First-principles data

PET-OMat-S (machine-learned potential) predicts that a sheet of ordered Sb2S1.5Se0.5Te (+1% uniaxial strain along the shortest lattice vector) has a minimum optical phonon frequency ω_min at the Γ point (imaginary modes negative) of 10.68 cm^-1.
Experimentally, SiC (4H, P63mc) at ambient pressure has an electronic permittivity of 6.78 (along c). DFT (PBEsol) predicts that 4H-carborundum (at a pressure of 3 GPa) has a minimum optical phonon frequency ω_min at the Γ point (imaginary modes negative) of 188.6 cm^-1 and an average electronic part of the relative permittivity of 7.122.
DFT (PBEsol) predicts that tetragonal tantalum tetratelluride (TaTe4) (space group P4/mcc) (-3.6% biaxial strain parallel to (001)) (remark: doubtful) has a minimum optical phonon frequency ω_min at the Γ point (imaginary modes negative) of -119.3 cm^-1.
As measured, GaF3 (R-3c) has a refractive index of 1.457 (at 589 nm, only one index listed). DFT (PBE) gives GaF3 (space group R-3c) a minimum optical phonon frequency ω_min at the Γ point (imaginary modes negative) of 119.2 cm^-1, an average electronic part of the relative permittivity of 2.307, a direction-averaged n(0) of 1.519 and a refractive index difference ne − no of 0.009.
DFT-LDA gives GeSi3 (space group P3m1) (-1% biaxial strain in the (10-10) plane) a minimum optical phonon frequency ω_min at the Γ point (imaginary modes negative) of 80.30 cm^-1.
MACE-MPA-0 (machine-learned potential) gives monoclinic CoPt2NiSi4 (space group Pm) a minimum optical phonon frequency ω_min at the Γ point (imaginary modes negative) of 67.83 cm^-1.
When unstrained ZrO2 (cubic, Fm-3m) is measured, the refractive index is 2.15 (probably yttria-stabilised). When unstrained ZrO2 (phase not stated) is measured, the electronic permittivity is 4.8 (refractive index squared). DFT (PBE) predicts that ZrO2 (space group Pca21) (-0.8% uniaxial strain along [001]) has a minimum optical phonon frequency ω_min at the Γ point (imaginary modes negative) of 118.8 cm^-1, an average electronic part of the relative permittivity of 5.458 and a direction-averaged n(0) of 2.336.
PET-OMAD-S (machine-learned potential) gives CsCl-type AlPd (uniaxial [110] strain of -0.8%) a minimum optical phonon frequency ω_min at the Γ point (imaginary modes negative) of 232.8 cm^-1.
DFT (PBEsol) predicts that trigonal ordered In0.5Ga0.5Sb (space group P3m1) has a minimum optical phonon frequency ω_min at the Γ point (imaginary modes negative) of 31.02 cm^-1.
MACE-MPA-0 (machine-learned potential) predicts that 4H-Ag (space group P63/mmc) has a minimum optical phonon frequency ω_min at the Γ point (imaginary modes negative) of 45.79 cm^-1.
PET-OMAD-S (machine-learned potential) predicts that trigonal ScInBN3 (space group P-3m1) has a minimum optical phonon frequency ω_min at the Γ point (imaginary modes negative) of -533.8 cm^-1.
PET-OMAD-S (machine-learned potential) gives tetragonal Pb2CuH6 (space group I4/mmm) (remark: doubtful: it relaxed to a cell whose proportions differ from the given one's by over 8%) a minimum optical phonon frequency ω_min at the Γ point (imaginary modes negative) of -124.8 cm^-1.
SevenNet-l3i5+D3(BJ) (machine-learned potential) predicts that tetragonal ordered Cd0.5Hg0.5Se (space group P-4m2) (-1% biaxial strain parallel to (001)) has a minimum optical phonon frequency ω_min at the Γ point (imaginary modes negative) of 21.89 cm^-1.
DFT (PBEsol) gives rhombohedral ordered Cd0.5Hg0.5S0.5Se0.5 (space group R3m) a minimum optical phonon frequency ω_min at the Γ point (imaginary modes negative) of 28.06 cm^-1.
r2SCAN meta-GGA gives grattarolaite (Fe3PO7) (remark: not the ground state) a minimum optical phonon frequency ω_min at the Γ point (imaginary modes negative) of 50.26 cm^-1.
DFT (PBEsol) predicts that orthorhombic disilicon dinitride oxide (Si2N2O) (space group Cmc21) (-3.6% biaxial strain parallel to (010)) has a minimum optical phonon frequency ω_min at the Γ point (imaginary modes negative) of 200.5 cm^-1.
r2SCAN meta-GGA predicts that rutile-type iridium(IV) oxide (uniaxial [001] strain of +1%) has a minimum optical phonon frequency ω_min at the Γ point (imaginary modes negative) of 180.1 cm^-1.
PET-OMat-S (machine-learned potential) gives tetragonal Th2Zn (space group I4/mcm) a minimum optical phonon frequency ω_min at the Γ point (imaginary modes negative) of 44.18 cm^-1.
RPBE gives rhombohedral ordered Mg0.5Cd0.25Zn0.25O (space group R-3m) a minimum optical phonon frequency ω_min at the Γ point (imaginary modes negative) of 80.44 cm^-1.
SevenNet-0 (machine-learned potential) predicts that K2BiNbO6 (space group P4/mmm) has a minimum optical phonon frequency ω_min at the Γ point (imaginary modes negative) of -277.6 cm^-1.
PET-OMAD-S (machine-learned potential) predicts that orthorhombic MoW2Se9 (space group Cmmm) has a minimum optical phonon frequency ω_min at the Γ point (imaginary modes negative) of -103.5 cm^-1.
vdW-DF-cx gives rhombohedral ordered Mg0.2Zn0.8S0.6Se0.4 (space group R3m) a minimum optical phonon frequency ω_min at the Γ point (imaginary modes negative) of 25.97 cm^-1.
PET-OMat-S (machine-learned potential) predicts that Pb4S2SeTe (space group P3m1) has a minimum optical phonon frequency ω_min at the Γ point (imaginary modes negative) of 22.46 cm^-1.
CHGNet 0.3.0 (machine-learned potential) predicts that rhombohedral InSbNi2O6 (space group R3) has a minimum optical phonon frequency ω_min at the Γ point (imaginary modes negative) of 107.5 cm^-1.